DFT results

When orthorhombic HgGeSe₃ in C222₁ is calculated with an optimally tuned hybrid (PBE-based), the tuned share of exact exchange at short range is 29.8 % and the spread of the Wannier function that it's tuned on is 2.44 Å².
When pyrite-type nickel diselenide in Pa3̄ is calculated with r2SCAN, the magnetisation is 0.00 T and the lead of parallel spins over the best other order is -122 meV per magnetic atom.
We ran r2SCAN on trigonal Ti₆Ge₂N₉ in P3̄m1 and found that its width of the clear window above the lowest plasmon is 0.00 eV, its width of the hyperbolic range of photon energy is 0.19 eV, its chroma C* is 32, its lightness L* is 48, its redness a* is 32 and its yellowness b* is -2.
When SiB8O8F12 in P1 is calculated with r2SCAN, of the electrons alone, at long wavelengths, the birefringence is 0.083 and the refractive index is 1.342.
We ran r2SCAN, for the best-conducting or the mean polarisation on Ba5CaP3 in P31m and found that its energy of the lowest plasmon for the best-conducting or the mean polarisation is 0.98 eV.
When tetragonal TaMo₈Fe in P4/m is calculated with r2SCAN, the volume is 15.5 Å³ per atom.
When tetragonal Pd₂CuZn₂Al in P4/mmm is calculated with r2SCAN, the net moment is 0.00 μB per atom.
We ran r2SCAN on orthorhombic MgRhAl₄ in Pmma (spin-orbit: if heavy) and found that its resistivity at 300 K of a square wire 8 nm wide in r2SCAN, with any correction for spin-orbit coupling is 23.3 μΩ cm.